First-principles data

Nb2Cr2CN [P4mm] by DFT-PBEsol → C33 523.4 GPa, C44 126.3 GPa, ν (Hill average) 0.261, polycrystalline longitudinal elastic wave velocity vl 8.169 km s⁻¹, transverse acoustic velocity vT in polycrystalline form 4.649 km s⁻¹, Debye temperature from elastic constants 689.6 K